Computed values

With r²SCAN+rVV10//rev-vdW-DF2, we obtain for the dissociation step *Ti(C6H6)(NH3) → *Ti(NH3) + *C6H6 on the (100) facet of TiN terminated by both N and Ti (remark: this method puts whole depositions too far uphill) a ΔE of reaction with adsorbates at infinite separation of 1.80 eV. With DFT-r2SCAN, we obtain for Se replacing O in orthorhombic Si2ON2 [Cmc2_1, No. 36] (remark: this charge state isn't settled) a selenium Bader net charge at a total defect charge of -2 of -1.21 e. With HSE06 on r²SCAN+rVV10 geometries, we obtain for an isolated slab with 8 metal-atom layers built from bulk P42/nmc HfO2 in the (100) orientation (planes indexed in a 3.6 Å × 3.6 Å × 5.2 Å cell, peroxide-type O adatom coverage of 1 per 37 Å² cell on each face) (remark: this method missed its lab check; it may have no barrier to the lower form; only metastable; the k-mesh can miss a band edge) an ionisation energy I from bulk E_v (mean of top and bottom faces) of 7.77 eV. With DFT-r2SCAN, we obtain for an O atom (bonded to 2 In and 1 Ga; 2.73 Å from the defect) at an O vacancy holding one H (charge -1; as H on metal; the missing O was bonded to 4 In; nearest metals In at 2.1 Å, In at 2.3 Å, In at 2.3 Å, In at 2.6 Å and Ga at 3.1 Å) in a-In-Ga-O (cation ratio In:Ga = 1:1) (remark: such values missed their lab check; a learned potential made the glass; it may ionize in a larger cell; metals trap two of the electrons, and in HSE06 such forms are almost never as stable as charge +1) a nuclear quadrupole coupling constant C_Q of ¹⁷O of 5.95 MHz and an electric-field-gradient (EFG) asymmetry η of 0.23. With PBE0-D3(BJ)//ωB97X-D3(BJ), we obtain for the gas-phase dissociation Ru(PF3)4 → Ru(PF3)3 + PF3 (remark: not checked against measurements; a ground state's spin is unsure) an energy required to break the bond at T = 0 K of 1.93 eV. With HSE06 ΔSCF on r²SCAN+rVV10 geometries, we obtain for a C atom (in C2H5O; bonded to 2 H, O and C) of reacted MeCHO (turned into C2H5O (with H from the slab, on Si)) on Si0.5Ge0.5(100)(2×1) surface with one hydrogen atom bonded to each end of every dimer (adsorption density 0.82 nm⁻²) (remark: one random arrangement of the alloy; other products may be lower) a BE(C 1s) relative to E_vac of the surface prior to adsorption (single-line experimental calibration) of 290.88 eV. With HSE06 on r²SCAN+rVV10 geometries, we obtain for Ce-substituted Pca2₁ Hf0.5Zr0.5O2, 9.38% of cation sites (zero external stress, single Zr15Hf14Ce3O64 SQS cell, lowest-lying free (unconstrained) switching path found, 32-f.u. cell) (remark: the saddle is unconfirmed) a calculated E_g (at the transition state) of 4.00 eV. Calculations on the aqueous cleavage of the B-O bond of B(OH)2-OPO(OH)2 (a cluster model of borophosphosilicate glass) by acid hydrolysis with H3O⁺ (3 additional explicit H₂O, etchant at 1 mol L⁻¹, associative reaction path) with ωB97M-V/C-PCM//B3LYP-D4 (remark: this method missed its lab check; in ωB97M-V/SMD it lies below a neighboring minimum, so is no barrier from that side; probably too high, as the hydronium must stay beside the bond) yield a G(TS2) − G(separated reactants) for H transfer at 25 °C of 47.2 kJ/mol. With scalar-relativistic r²SCAN, we obtain for a free pair of neutral titanium and germanium atoms (lowest-energy spin-unrestricted solution found) (remark: spin-contaminated, so the true ground state's may differ) a number of excess majority-spin electrons at a distance of 0.25 Å of 0.00. Calculations on the reaction Si-H* + PH2(tBu) → Si-PH(tBu)* + H2 (PH2(tBu) = (tert-butyl)phosphine) on Si(100)-2×1:H, with a single H on every dimer atom (lateral cell area 1.18 nm², under 10 Pa of gas) with transition-state theory on optB88-vdW//r²SCAN+rVV10 (remark: r2SCAN+rVV10 missed its lab check on sticking probabilities; with estimated vibrations) yield a log k (base 10, k in s⁻¹) for the surface reaction from the adsorbed state at 250 °C of -5.6. With DFT-PBEsol, we obtain for the AuAl(10-1) surface Al vacancy (P21/m, Al/Au-terminated) (ideal surface cut, minimum-energy termination, setting with β = 92°) (remark: not checked against measurements; a lower form of the defect may exist; may depend on the cell's size; this ideal face wouldn't be stable in equilibrium) an effective formation energy at 300 °C relative to the stoichiometric bulk crystal of 0.83 eV. Calculations on one Sr atom on free-standing pristine hexagonal bilayer SiO2 with rev-vdW-DF2 on r²SCAN+rVV10 geometries (remark: the same calculation in r2SCAN+rVV10 missed its lab check) yield an adsorption energy at the most stable site, relative to the isolated atom (positive = bound) of 0.45 eV and a saddle-point energy for passing through, measured from the free-atom limit of 1.16 eV. Calculations on the reaction O-H* + MoO2Br2 → O-MoO2Br* + HBr at a full inhibitor layer of acetic acid (bound by AcOH + OH* → C2H3O2* + H2O; 3.4 per nm²), less one molecule per cell, on amorphous SiO2 surface with an OH density of 4.1 nm⁻² (lateral cell area 1.45 nm², under 10 Pa of gas) with transition-state theory on r²SCAN+rVV10 (remark: not checked against measurements; one patch of a glass that a learned potential made; the slab has a lower form; with estimated vibrations) yield an Arrhenius activation energy referenced to the adsorbed state at 400 °C of 0.90 eV, a log₁₀ of the Arrhenius prefactor for the surface reaction starting from the adsorbed state, in s⁻¹, at 400 °C of 13.2, a log k (base 10, k in s⁻¹) for the surface reaction from the adsorbed state at 400 °C of 6.4, a common logarithm of the rate coefficient for the reverse process (per second) at 400 °C of 9.8, an Arrhenius activation energy of the gaseous product's desorption step, 400 °C of 0.30 eV and a log10(ν_des / s⁻¹) of the gaseous product at 400 °C of 14.7. Calculations on polar orthorhombic (Pca21) ZrO2 with Lu on 12.5% of the cation sites and compensating vacancies on 3.12% of the O sites (stress-free, one quasi-random Zr28Lu4O62 cell) with r²SCAN+rVV10 yield an average effective coordination number of Lu of 6.6, an average length of bonds to Lu of 2.237 Å, an average effective coordination number of Zr of 6.5, an average length of bonds to Zr of 2.138 Å, an average effective coordination number of O of 3.4 and an average length of bonds to O of 2.148 Å. With RPBE, we obtain for Rh adatom at a close-packed Ir(100) step (remark: the same calculation in r2SCAN+rVV10 missed its lab check on metal adatoms) an adatom binding energy at the foot of the step, relative to the free atom (negative if bound) of -5.200 eV. Calculations on the gas-phase ion-pair formation e⁻ + PH2(NH2) → PH(NH2)⁺ + H⁻ + e⁻ with B2GP-PLYP-D3(BJ)//ωB97X-D3(BJ) (remark: not checked against measurements) yield a reaction threshold energy from thermochemistry at 0 K of 9.93 eV.